Simulation summary

r²SCAN+rVV10 run on Tl2Sn2S5 (C2/c) finished: ρ = 5.73 g/cm³, formation energy with respect to competing phases = 10 meV/atom, cohesive energy Ec = 3.51 eV per atom [experiment: density 5.73 g/cm³ (X-ray density, X-ray diffraction)]
DFT (r2SCAN) run on CaRe4BeB3 (P2) finished: enthalpy of formation = -0.2 eV per atom
DFT (r2SCAN) run on CaY7N8 (Fm-3m) finished: enthalpy of formation = -1.8 eV per atom
DFT (r2SCAN) run on Na2Sr5LaPt2 (C2), NM calculation finished: enthalpy of formation = -0.4 eV per atom
r²SCAN+rVV10 run on HgCdAs2P2 (C222) finished: cell volume per atom = 23 A^3/atom
optB86b-vdW run on Ba16CuZn3Ga4N16 (Imm2) finished: ρ = 5.56 g/cm³, formation energy with respect to competing phases = 42 meV/atom, electronic DOS g(EF) = 0.32 per eV per atom
hybrid DFT (HSE06) run on Cd4SnAs2Se3 (I-4m2) finished: calculated VBM–CBM gap = 0.6 eV
DFT (r2SCAN) run on CdSbAs (I212121) finished: K0 = 37 GPa
DFT (r2SCAN) run on Hf2IrAl3 (Ama2), (120) surface finished: γ_surf = 2.1 J/m2
r²SCAN+rVV10 run on TlHg3Cd3SnAs3Se12 (R3), (02-21) surface finished: γ_surf = 0.5 J/m2
strained cells' levels (r²SCAN, without spin-orbit coupling) run on chalcopyrite silver gallium telluride, temperature: 600, bands: hse06, carriers: holes, doping: 19 finished: hole deformation potential = 2.6 eV
r²SCAN+rVV10 run on CaPb4Te5 (I4/mmm) finished: cell volume per atom = 34 A^3/atom
DFT (r2SCAN) run on Lu3Os (Pnma) finished: ρ = 12.07 g/cm³, formation energy with respect to competing phases = -24 meV/atom, cohesive energy Ec = 5.54 eV per atom, electronic DOS g(EF) = 0.61 per eV per atom
r²SCAN+rVV10 run on Cu2Ga2Te3Se (C2) finished: total magnetic moment per atom = 0.0 μB/atom
Boltzmann equation in PET-MAD, on a structure that the potential relaxed and DFT didn't run on CdAs (Pbca), temperature: 300 finished: average lattice thermal conductivity at 300 K from the Boltzmann transport equation with a machine-learned potential = 1.42 W/(m K), lattice thermal conductivity along the most conductive direction at 300 K from the Boltzmann transport equation with a machine-learned potential = 1.59 W/(m K), lattice contribution to the thermal conductivity at 300 K, minimized over direction (Boltzmann equation, ML interatomic potential) = 1.27 W/(m K), anisotropy factor κ_lat(max)/κ_lat(min) at T = 300 K from the BTE with MLIP force constants = 1.25, isotopically pure mean κL at 300 K (MLIP, BTE) = 1.42 W/(m K), average phonon broadening relative to mode frequency at 300 K from the BTE with a machine-learning force field = 3.61 %
DFT (r2SCAN) run on Pd5Si3 (Amm2) finished: enthalpy of formation = -0.6 eV per atom
AMSET (r²SCAN's bands fitted to HSE06's, with spin-orbit coupling) run on B2O3 (Pbca), temperature: 300, bands: hse06, carriers: electrons, doping: 19 finished: AMSET-calculated electron mobility μe at 300 K = 109 cm²/(V s), electron mobility μe at 300 K along the second-highest-mobility axis (AMSET) = 112 cm²/(V s), polar optical phonon (POP) fraction of intrinsic electron scattering at 300 K = 90 %, polar optical phonon scattering rate of electrons in the pure crystal at 300 K = 21.0 per ps, electron mobility at n = 10¹⁹ cm⁻³ and 300 K (AMSET) = 44 cm²/(V s), electrical conductivity at an electron concentration of 10¹⁹ cm⁻³ and 300 K (AMSET) = 71 S/cm
DFT (r2SCAN) run on Cu2InBSe4 (I-4), (101) surface finished: γ_surf = 0.3 J/m2
r²SCAN+rVV10 run on WO2 (tungsten dioxide) (R3m) finished: ρ = 10.59 g/cm³, formation energy with respect to competing phases = 55 meV/atom, cohesive energy Ec = 6.79 eV per atom [experiment: WO2 (P21/c): density 11.05 g/cm³, cohesive energy 6.71 eV per atom (heats of formation)]
r²SCAN+rVV10 run on POF3 (P-3m1) finished: total magnetic moment per atom = 0.0 μB/atom
r²SCAN+U run on FeTi6SbO16 (C2/m) finished: cell volume per atom = 11 A^3/atom
r²SCAN+rVV10 run on Cu2Te (P-3m1) finished: ρ = 7.54 g/cm³, formation energy with respect to competing phases = 30 meV/atom, cohesive energy Ec = 3.62 eV per atom, electronic DOS g(EF) = 0.14 per eV per atom [experiment: Cu2Te (hexagonal, P6/mmm): density 7.34 g/cm³; Cu2Te (phase not stated): cohesive energy 3.18 eV per atom (heats of formation)]
Boltzmann equation in r²SCAN run on FrNb3O8 (R-3c), temperature: 300 finished: average lattice thermal conductivity at 300 K (r2SCAN) = 1.39 W/(m K), lowest principal lattice thermal conductivity at 300 K from the phonon Boltzmann equation with r2SCAN force constants = 1.10 W/(m K), ratio of maximum to minimum directional lattice thermal conductivity at 300 K from the Boltzmann transport equation with the r2SCAN functional = 1.78, mean relative phonon linewidth at 300 K (BTE, r2SCAN) = 3.56 %, relative coherence contribution to the lattice thermal conductivity at 300 K (BTE, r2SCAN) = 19.22 %
DFT (r2SCAN) run on MgTaN2 (P63/mmc), (10-10) surface finished: γ_surf = 1.7 J/m2
perturbation theory (r²SCAN) run on BiInSnGeTe6 (P-3), temperature: 900, bands: hse06, carriers: electrons, doping: 19 finished: ε∞ used in AMSET = 13.8
r²SCAN+D4 run on Lu2Hg9Ge4F24 (P-1) finished: G = 6 GPa, elastic modulus = 18 GPa
DFT (r2SCAN) run on CuSi2O5 (Pnnm) (remark: the magnetic order is undecided) finished: total magnetic moment per atom = 0.1 μB/atom
r²SCAN+rVV10 run on CuAu-type AIS, temperature: 300 finished: phonon thermal conductivity κph in the direction where it is highest, from the Boltzmann equation with r2SCAN at 300 K = 1.39 W/(m K), isotropic average of the lattice thermal conductivity tensor at 300 K without isotopic disorder (phonon Boltzmann equation, r2SCAN meta-GGA) = 1.14 W/(m K), four-phonon scattering fraction for heat-carrying modes at 300 K from the Boltzmann transport equation with r2SCAN = 43.2 %, Λ50 at 300 K (phonon BTE, r2SCAN) = 5.6 nm, κph,a (300 K, r2SCAN BTE) = 1.39 W/(m K), phonon thermal conductivity along b at 300 K from r²SCAN Boltzmann transport calculations = 1.39 W/(m K)
DFT (r2SCAN) run on ErHg2In (Fm-3m) finished: r2SCAN resistivity of a square wire of width 8 nm at 300 K = 49.1 μΩ-cm
Boltzmann equation in PET-MAD, on a structure that the potential relaxed and DFT didn't run on Pt3TiO8 (P-1), temperature: 300, grain: 50 finished: proportion of lattice thermal conductivity due to interband phonon tunnelling at 300 K (Boltzmann transport, machine-learned interatomic potential) = 0.84 %, MLIP-BTE ratio of four-phonon to total scattering for heat-conducting modes at T = 300 K = 3.2 %, mean free path above which phonons carry half of the heat at 300 K (Boltzmann transport, machine-learned potential) = 153.2 nm, phonon thermal conductivity along a at 300 K from the BTE with MLIP force constants = 23.42 W/(m K), MLIP-BTE κl ∥ b at 300 K = 14.59 W/(m K), c-axis κ_lat at 300 K from Boltzmann transport with a machine-learned force field = 42.02 W/(m K)
r²SCAN+rVV10 run on Ba3PdO4 (Pmmm) finished: calculated VBM–CBM gap = 0.3 eV
DFT (r2SCAN) run on monoclinic strontium chromate finished: total magnetic moment per atom = 0.0 μB/atom